{"compound": "Ni3Cu2Al", "space_group": "P-3m1", "system": "(0001) surface, 12.3 Å film", "method": "DFT-LDA", "N(E) within ~0.2 eV of EF [states/eV per atom]": 0.940}
{"compound": "neptunium monotelluride (NpTe)", "space_group": "Fm-3m", "method": "DFT-LDA", "N(E) within ~0.4 eV of EF [states/eV per atom]": 3.619, "spin polarisation in the vicinity of the Fermi level [%]": 86.43, "largest atomic spin magnetic moment [μB]": 3.849}
{"compound": "BaCa", "space_group": "P4/nmm", "system": "(001) surface, 9.0 Å film", "method": "GGA-PBEsol", "WF [eV]": 2.33}
{"compound": "TaNbWMo", "system": "(110) film, about 9 Å thick, with Ru for the outermost Mo", "method": "GGA-PBEsol", "calculated band gap Eg [eV]": 0.00}
{"compound": "Ga2IrRuSr(100) slab", "space_group": "I-4m2", "system": "6.4 Å film", "method": "r²SCAN+SOC", "remark": "doubtful: it includes the strain energy of another functional's geometry", "specific surface energy [J m⁻²]": 1.58}
{"compound": "NaRbSe(100) slab", "space_group": "P4/nmm", "system": "7.2 Å film", "method": "HSE", "calculated band gap Eg [eV]": 2.29}
{"compound": "Pd2Pt3Ba8(110) slab", "space_group": "C2/m", "system": "15.3 Å film", "method": "BEEF-vdW", "N(E) within ~0.2 eV of EF [states/eV per atom]": 0.556}
{"compound": "Nb2Sn3S6Se4", "space_group": "P1", "system": "V substituting for Sn (next to 4 S and 2 Se), 1 in 6", "method": "DFT-LDA", "remark": "doubtful: it includes the strain energy of another functional's geometry", "energy of substitution [eV]": -0.79}